Computed values

rVV10 run on Ag2BC11F10 in Cm, far pair finished: total magnetization of the cell = 0.000 μB, largest local spin magnetic moment μ_spin = 0.100 μB, energy of the pair relative to the two isolated defects = -0.023 eV